Calculated properties

| crystal | symmetry | case | functional | enthalpy of formation [eV atom⁻¹] |
|---|---|---|---|---|
| InGaAl2O6 | No. 8 | - | MACE-MPA-0 (machine-learned potential) | -2.47 |
| Si5C3SnGe | No. 8 | - | r²SCAN | 0.25 |
| Sc2CuGeN4 | No. 187 | - | GGA-PBEsol | -0.61 |
| InGa3Te4 | No. 121 | - | PET-MAD-S 1.6 (machine-learned potential) | -0.26 |
| In3AuSn | No. 8 | - | MACE-MPA-0 (machine-learned potential) | -0.06 |
| Nb2AsP | No. 7 | - | PET-OMAD-S (machine-learned potential) | -0.90 |
| WSeTe | No. 164 | freestanding sheet, layer number N = 1 | rev-vdW-DF2 | -0.19 |
| TaNiAl2 | No. 119 | - | PET-OMat-S (machine-learned potential) | -0.22 |